vacuum-separated ZrO2 (100) slab containing 2 cation planes and constructed from the non-centrosymmetric orthorhombic structure (space group Pca2_1), polar axis c, with 2 H2O taken up on each face per 26 Å² cell / one-shot HSE06 on r²SCAN+rVV10 orbitals and geometries (remark: the same calculation in r2SCAN+rVV10 missed its lab check; rough, as the bare film leaves this phase) / energy change from the bare film (per H2O taken up, negative if favorable): -0.968 eV
vacuum-separated Hf0.5Zr0.5O2 (011) slab containing 8 cation planes and constructed from the non-centrosymmetric orthorhombic structure (space group Pca2_1), polar axis c, Hf and Zr in alternate planes, with 3 NH3 taken up on each face per 37 Å² cell / one-shot HSE06 on r²SCAN+rVV10 orbitals and geometries (remark: not checked against measurements; includes the effect of the field from its faces' net charge; rough, as the bare film leaves this phase) / energy change from the bare film (per NH3 taken up, negative if favorable): -0.535 eV
vacuum-separated HfO2 (011) slab containing 8 cation planes and constructed from the non-centrosymmetric orthorhombic structure (space group Pca2_1), polar axis c, with 1 HF taken up on each face per 37 Å² cell / PBEsol on r²SCAN+rVV10 geometries (remark: not checked against measurements; includes the effect of the field from its faces' net charge; it may have no barrier to the lower form; rough, as the bare film leaves this phase; only metastable) / energy change from the bare film (per HF taken up, negative if favorable): -1.530 eV